Q: What does PBEsol give for Ba2O16Zr7 (space group R-3)?
A: The enthalpy of formation is -3.47 eV/atom.

Task: estimate the LDA result for Ta2PdS6 (space group C2/m).
Answer: enthalpy of formation -1.07 eV/atom

Q: What does PBE give for TiVSiGe (space group Cm)?
A: The enthalpy of formation is -0.33 eV/atom.

Q: What does r2SCAN+D3(BJ) give for ordered Al0.25Ga0.75Sb (space group P3m1) (remark: doubtful: it includes the strain energy of another functional's geometry)?
A: The enthalpy of formation is -0.18 eV/atom.

Task: estimate the LDA result for In2GaP2As (space group Imm2).
Answer: enthalpy of formation -0.26 eV/atom

Q: What does PBE give for Sr2HfZrO6 (space group I4/m) (remark: doubtful: it includes the strain energy of another functional's geometry)?
A: The enthalpy of formation is -3.36 eV/atom.

Q: What does MACE-MPA-0+D3(BJ) (machine-learned potential) give for Br4Cl4HfZr (space group P2)?
A: The enthalpy of formation is -1.89 eV/atom.

Q: What does PBEsol give for AlHf3N (space group Cmcm)?
A: The enthalpy of formation is -1.02 eV/atom.

Q: What does PBE give for AlAs3GaIn4P3 (space group Cm)?
A: The enthalpy of formation is -0.29 eV/atom.

Task: estimate the PBE result for BaCdO4Pb (space group I4mm).
Answer: enthalpy of formation -1.25 eV/atom

Task: estimate the PBE result for PdSeTe (space group C2/m).
Answer: enthalpy of formation -0.31 eV/atom

Q: What does PBE+D3(BJ) give for ordered Zn0.75Cd0.25O (space group Pm-3m) (remark: doubtful: it includes the strain energy of another functional's geometry)?
A: The enthalpy of formation is -1.17 eV/atom.

Task: estimate the PBE result for Al5N6Sc (space group P31m).
Answer: enthalpy of formation -1.43 eV/atom

Task: estimate the LAK result for BiSb3Sn4O14 (space group R-3m) (remark: doubtful: it includes the strain energy of another functional's geometry).
Answer: enthalpy of formation -1.63 eV/atom

Task: estimate the SevenNet-0+D3(BJ) (machine-learned potential) result for a sheet of S2Se4Sn3 (space group C2/m) (1-layer).
Answer: enthalpy of formation -0.38 eV/atom

Q: What does PET-OMat-S+D3(BJ) (machine-learned potential) give for Cd4HgSe4Te (space group Cm)?
A: The enthalpy of formation is -0.42 eV/atom.